Crystal, Space group, Method, Heat of formation [eV per atom]
LaCoGa₆, P4/mmm, BEEF-vdW, -0.39